Calculated properties

With RPBE//rev-vdW-DF2, we obtain for CH3I adsorbed on the Mo(111) surface (remark: the same calculation in rev-vdW-DF2 missed its lab check on binding energies) a ΔG_ads (harmonic approximation, 200 °C, 10 Pa) of 0.66 eV, a ΔG_ads (harmonic approximation, 300 °C, 10 Pa) of 0.87 eV and a ΔG_ads (harmonic approximation, 400 °C, 10 Pa) of 1.09 eV.
Calculations on N on O's site in amorphous In-Ga oxide (In:Ga = 1:2) (at an O site originally bonded to Ga at 1.87 Å, Ga at 1.88 Å, Ga at 2.04 Å) with HSE06 (relaxed in HSE06) (remark: a learned potential made the glass; not checked against measurements, and a related check on crystals missed; one site in one model) yield a U_eff of -0.06 eV.
Calculations on the etch step CH3F(g) → CH3 (on 1 Si) + F (on 1 Si) (CH3F breaking its C-F bond) on bare Si(100) with tilted surface dimers in a p(2×2) arrangement (simulation cell with a 1.18 nm² cross-section parallel to the surface) with transition-state theory on HSE06-D3(BJ)//r2SCAN+rVV10 (remark: not checked against measurements) yield a log10(rate/s⁻¹) per free site, from the gas at 1 Torr and 25 °C of 3.9, a log10(rate/s⁻¹) per free site, from the gas at 1 Torr and 250 °C of 3.0, a log10(rate/s⁻¹) per free site, from the gas at 1 Torr and 600 °C of 2.8, a log10 of the kinetic constant in s⁻¹ for the adsorbed molecule passing over the barrier at 25 °C of 8.8, a log10 of the kinetic constant in s⁻¹ for the adsorbed molecule passing over the barrier at 250 °C of 10.4 and a log10 of the kinetic constant in s⁻¹ for the adsorbed molecule passing over the barrier at 600 °C of 11.3.
Calculations on the abstraction NbBr5(g) + SiH3(g) → NbBr4(g) + SiH3Br(g) with ωB97X-D3(BJ) yield a ΔS of reaction at 1 bar and 298 K of 16.7 J/(mol K) and a reaction zero-point energy change ΔE_ZPE of 9.2 kJ/mol.
Calculations on an isolated Ru⁰–Lu⁰ atom pair (collision: head-on, energy: CM frame, electronic state: lowest found) with scalar-relativistic CCSD(T) (remark: not checked against measurements) yield a distance of closest approach at 30 eV of 1.360 Å, a distance of closest approach at 100 eV of 1.138 Å and a distance of closest approach at 300 eV of 0.929 Å.
Calculations on a gain peak (mostly the Si-H stretch of SiH bonded to two C and Si) in the infrared difference spectrum (after less before, reacting groups only, field normal to the surface, 20 cm-1 line width) of the step CH3(g) + H* → CH4(g) (at a surface Si atom) on H-covered 3C-SiC(001)-2×1 (cell covering 1.5 square nanometres) with r2SCAN+rVV10 (remark: not checked against measurements; the product may have lower forms) yield a ΔIIR gained per cell (equal-height single line) of 15 km/mol.
With harmonic transition-state theory on r2SCAN+rVV10//rev-vdW-DF2, we obtain for *BH3 → *BH2 + *H over Ru(0001) (remark: the same calculation in rev-vdW-DF2 missed its lab check on barriers) a log10 of the forward rate constant in s⁻¹ at 200 °C of 11.2, a log10 of the forward rate constant in s⁻¹ at 300 °C of 11.7, a log10 of the forward rate constant in s⁻¹ at 400 °C of 12.0, a log10 kb (s⁻¹ per site, unit coverages) at 300 °C of 11.4 and a log10 of the reaction probability per gas-surface collision at 300 °C of 0.0.
Calculations on an isolated Ne⁰–La⁰ atom pair (pair energy minus the sum of the isolated-atom energies, lowest state found) with scalar-relativistic ωB97M-V (remark: not checked against measurements) yield an interatomic potential energy U(r) at r = 1.8 Å of 4.239 eV, an interatomic potential energy U(r) at r = 2 Å of 1.941 eV, an interatomic potential energy U(r) at r = 2.2 Å of 0.917 eV, an interatomic potential energy U(r) at r = 2.4 Å of 0.427 eV, an interatomic potential energy U(r) at r = 2.6 Å of 0.224 eV and an interatomic potential energy U(r) at r = 2.8 Å of 0.136 eV.
Calculations on a C atom (in C3H9Al; bonded to 3 H and Al; C-Al 2.03 Å) of the adsorbed product of the step O-SiMe3* + Al2Me6 → O-Al2Me5* + SiMe4 (earlier: SiMe3(NMe2) binds at O-H and loses NMe2 as HNMe2) on α-cristobalite SiO2(101) surface with 4.9 single silanol groups per nm² (at a coverage of 0.61/nm²) with HSE06 ΔSCF on r2SCAN+rVV10 geometries (remark: not checked against measurements; the product may have lower forms) yield a core-level C 1s binding-energy shift (relative to C bonded to 3 H and Al in gaseous Al2Me6) of 0.46 eV.
Calculations on Al_Si in C54-TiSi2(131) (Si/Ti termination, site depth 4.6 Å) (indexed with a < b < c) with rev-vdW-DF2 (remark: this method missed its lab check on pure metals) yield a ΔE_sub (Al from Al(s), Si to Si(s)) of 0.40 eV.
Calculations on an O atom (bonded to 2 In, 1 Ga and 1 Zn; 3.55 Å from the defect) at interstitial H (charge -1; as a hydroxyl; nearest metals Zn at 2.5 Å, Ga at 2.8 Å, In at 2.8 Å, In at 3.0 Å and In at 3.0 Å) in amorphous multicomponent oxide with In, Ga and Zn cations in a mole ratio of 2:1:1 with HSE06 on r2SCAN geometries (remark: such values missed their lab check; a learned potential made the glass; it may ionize in a larger cell; metals trap two of the electrons, and in HSE06 such forms are almost never as stable as charge +1) yield a C_Q(¹⁷O) of -3.92 MHz.
Calculations on the Br⁻ + TeO⁺ ion-pair channel of gas-phase TeOBr under electron impact with CCSD(T)//ωB97X-D3(BJ) (remark: not checked against measurements) yield a thermodynamic threshold energy at 0 K of 7.89 eV.
Calculations on off-center substitutional C at the Si site in Rh2Si in Pnma with RPBE + defect scattering theory (remark: not checked against measurements) yield a Tr(Δρ0)/(3c) (c → 0) of 37.0 μΩ cm per at.%.
With harmonic transition-state theory on RPBE//rev-vdW-DF2, we obtain for the dissociation of adsorbed C2 into 2 C adatoms on W(110) a log10 of the forward rate constant in s⁻¹ at 200 °C of -6.0, a log10 of the forward rate constant in s⁻¹ at 300 °C of -2.6, a log10 of the forward rate constant in s⁻¹ at 400 °C of -0.2 and a log10 kb (s⁻¹ per site, unit coverages) at 300 °C of 0.2.
With r2SCAN ΔSCF, we obtain for an O atom (neighbours Ga at 1.86 Å (which has 4 O), Ga at 1.90 Å (5 O), Ga at 2.04 Å (5 O); 3.81 Å from the defect) at an O vacancy (charge 0; the missing O was bonded to 3 Ga; nearest metals Ga at 1.4 Å, Ga at 1.6 Å, Ga at 2.3 Å, Zn at 3.2 Å and Ga at 3.3 Å) in a-GaZnO (Ga:Zn = 2:1) (remark: not checked against measurements; a learned potential made the glass) a core-electron binding energy shift ΔCEBE of O 1s from the O mean in the defect-free film of -0.10 eV.
Calculations on the aqueous oxidation of the Si-H bond of SiH(SiH3)2-H (a cluster model of silicon) by HO2⁻ (3 further explicit waters, etchant at 1 mol/L, multistep oxidation) with ωB97M-V/SMD//B3LYP-D4 (remark: this method missed its lab check; probably too high, as this functional overestimates saddles with a long O-O bond) yield an activation free energy at 25 °C (largest rise from the reactants or any earlier minimum) of 85.5 kJ/mol, a log₁₀(k_TST/s⁻¹) per bond (25 °C, [etchant] = 1 M) of -2.2 and a log_10 of the per-bond second-order Eyring rate constant (M⁻¹ s⁻¹) at 25 °C in the dilute limit of -2.2.
With HSE06 hybrid DFT, we obtain for C on Bi's site in rhombohedral Bi2Te3 in R-3m (remark: spin-orbit coupling matters here, and is left out; a charge may not be stable; this method missed its lab check) a (+/3+) defect level above the top of the valence band of 0.02 eV and a (+/3+) defect level below the bottom of the conduction band of 0.81 eV.
With r2SCAN + Boltzmann transport with a constant relaxation time, we obtain for RuTiSi in Pnma (at the r2SCAN equilibrium geometry, lattice constants ordered b < a < c) (remark: this method missed its lab check on Hall coefficients for a constant mean free path; the mean Hall coefficient's sign depends on the scattering that is assumed) a low-field ordinary Hall constant at 295 K for a field applied along the a direction (positive if hole-like) of 19.4 ×10⁻¹⁰ m³/C, an ordinary Hall coefficient R0 at 295 K in a weak field parallel to b (negative for electron-like carriers) of -9.90 ×10⁻¹⁰ m³/C, a low-field ordinary Hall coefficient RH at 295 K for B ∥ c of -4.42 ×10⁻¹⁰ m³/C and an ordinary RH at 295 K (low-field limit, directional average, negative if electron-like) of 1.70 ×10⁻¹⁰ m³/C.
With r2SCAN+rVV10//rev-vdW-DF2, we obtain for C2H6* on Si-terminated NiSi2(111) (remark: the same calculation in rev-vdW-DF2 missed its lab check on binding energies) a ΔG_ads (harmonic approximation, 200 °C, 10 Pa) of 0.74 eV, a ΔG_ads (harmonic approximation, 300 °C, 10 Pa) of 0.92 eV and a ΔG_ads (harmonic approximation, 400 °C, 10 Pa) of 1.10 eV.
With r2SCAN meta-GGA, we obtain for wurtzite AlN doped with Si (6.25% of cation sites), charge-compensated by cation vacancies (2.08% of cation sites) ((0001) film, biaxial strain ε = 0%, one Al44Si3N48 quasirandom cell, no domain walls) (remark: the same calculation in r2SCAN+rVV10 missed its lab check) an effective d33 of a film clamped by its substrate, along the film normal of 3.92 pm/V.
Calculations on a top Zn atom (originally bonded to 5 F) carrying 1 TMEDA (TMEDA = tetramethylethylenediamine) on ZnF2 (110) (simulation cell with a 1.65 nm² cross-section parallel to the surface) with r2SCAN+rVV10 yield an atoms-in-molecules (AIM) Bader charge of Zn of 1.46 e, a Σq_Bader over the ligands of 0.31 e, a Zn atom outward displacement of 0.34 Å, a minimum bond length of the Zn atom to the surface of 2.04 Å and a remaining surface coordination of the Zn atom, ligands excluded of 5.
Calculations on the gas-phase dissociative electron attachment e⁻ + Hf(NMe2)2(OH)2 → Hf(NMe2)2(OH) + OH⁻ with PBE0-D3(BJ)//ωB97X-D3(BJ) (remark: not checked against measurements) yield a thermodynamic threshold energy at 0 K of 3.95 eV.
With r2SCAN-D4//ωB97X-D3(BJ), we obtain for the gas-phase oxidative addition Ir(MeCp) + CH3CH2I → Ir(C2H5)(MeCp)I (remark: the same calculation in ωB97M-V missed its lab check on transition metals' reaction enthalpies; strong spin-orbit coupling is left out) an enthalpy of reaction at 298 K of -390.3 kJ/mol.
With r2SCAN meta-GGA, we obtain for a Zn atom (with a share of the trapped electrons; neighbours O at 1.99 and 2.01 Å; nearest metal Ga at 2.41 Å; 2.21 Å from the defect) at an O vacancy holding one H (charge -1; as H on metal; the missing O was bonded to 2 Ga and 2 Zn; nearest metals Zn at 1.9 Å, Ga at 2.1 Å, Ga at 2.1 Å, Zn at 2.2 Å and Zn at 3.2 Å) in a-GaZnO (Ga:Zn = 1:1) (remark: a learned potential made the glass; metals trap two of the electrons, and in HSE06 such forms are almost never as stable as charge +1) a sphere-projected s population difference for the same atom (defective minus defect-free) of 0.17.
Calculations on F on N's site next to a vacancy of Ga in wurtzite GaN in P63mc (charge +1, spin 1, about Cs symmetry, nucleus: N with 3 Ga at 1.92 to 1.93 Å, with the most spin, mean of 2 alike) with HSE06 hybrid DFT (remark: the ground state is unsure) yield a ¹⁴N principal hyperfine coupling constant (smallest in magnitude) of -0.69 MHz, an intermediate-magnitude principal value of the ¹⁴N hyperfine tensor of -0.84 MHz, a largest-magnitude principal value of the ¹⁴N hyperfine tensor of 55.9 MHz and a part of the ¹⁴N hyperfine constant a_iso due to core-electron spin polarization of -19.3 MHz.
With DFT (PBEsol), we obtain for Be3Ta in R-3m (r2SCAN-relaxed structure) an a-axis ρ₀λ figure of merit in the constant-mean-free-path approximation of 17.5 ×10⁻¹⁶ Ω m², a ρ₀λ product along c (constant mean free path approximation) of 21.3 ×10⁻¹⁶ Ω m² and a resistivity-mean free path product ρλ in the constant-λ approximation (from the orientationally averaged conductivity) of 18.7 ×10⁻¹⁶ Ω m².
With r2SCAN meta-GGA, we obtain for an O atom (bonded to 4 Zn; 3.90 Å from the defect) at an O vacancy holding two H (charge +2; as one H on metal and a hydroxyl; the missing O was bonded to 3 In; nearest metals In at 2.1 Å, In at 2.2 Å, In at 2.9 Å, Zn at 3.5 Å and In at 3.6 Å) in a-InZnO (In:Zn = 1:5) (remark: such values missed their lab check; a learned potential made the glass) a C_Q(¹⁷O) of 2.02 MHz and an electric field gradient asymmetry parameter of 0.68.
Calculations on Ti on Si's site next to a vacancy of N in beta-Si3N4 in P63/m (charge 0, spin 1/2, on the N site with 3 Si at a mean 1.73 Å, about Cs symmetry) with DD-PBE0 on HSE06 geometries yield a total nitrogen spin population of 0.16 electrons, a total silicon spin population of 0.21 electrons and a total titanium spin population of 0.63 electrons.
Calculations on gaseous [GaH3]2 (name: gallium trihydride dimer) with ωB97M-V without VV10//ωB97X-D3(BJ) (remark: not checked against measurements) yield an isotropic static electronic polarizability of 9.72 Å^3.
Calculations on CCN(ads) → C2(ads) + N(ads) on Al-terminated RuAl(100) with r2SCAN+rVV10//rev-vdW-DF2 (remark: the same calculation in rev-vdW-DF2 missed its lab check; a much lower path may exist) yield an activation energy from the adsorbed reactant of 2.59 eV.
With DFT-LDA, we obtain for tin-alloyed rutile TiO2 containing 4 Sn in place of Ti per 8 formula units (single SQS, zero stress, space group Cm, ideal rutile axes with a ≤ b) (remark: the same calculation in r2SCAN+rVV10 missed its lab check; the cell is polar, so this may be a frozen ferroelectric's response; undoped rutile TiO2 comes out much too soft) a polar soft-mode frequency ωSM along a of 81 cm^-1, a soft-mode wavenumber along b of 81 cm^-1, a soft-mode frequency along the c axis of 132 cm^-1, an a-axis soft-mode contribution normalized to the a-axis ionic dielectric constant of 0.20, a fractional soft-mode contribution to ε_ion along b of 0.20 and a soft-mode fraction of the ionic dielectric tensor component ε_ion,cc of 0.29.
With ωB97X-D3(BJ), we obtain for gaseous Sn(O)H⁺ (singlet, rearranged, cation of: hydridooxotin) a ZPE of 0.300 eV.